Simulation summary

Crystal	Symmetry	System	Theory	Computed E_gap [eV]
Zn3S2Te	I-4m2	-1.5% biaxial strain in the (001) plane	r²SCAN	1.58
gallium monophosphide	-	freestanding sheet	HSE06@PBE	2.11
CdZnS2	P3m1	+4.5% biaxial strain in the (11-20) plane	HSE06@PBE	1.87
orthorhombic ZrGe2SiO8	No. 47	-	PBE	1.19
cubic SnAgCu2	No. 225	+0.75% (001) biaxial strain	PBEsol	0.00
trigonal WSTe	No. 164	ε_biax = -2.25% in the (0001) plane, all other strains zero	r2SCAN+rVV10	0.32
tetragonal ordered W0.5Mo0.5O3	No. 90	-	PBEsol	0.56
tetragonal hydrogen chloride	No. 107	at 3 GPa	HSE06@PBE	6.03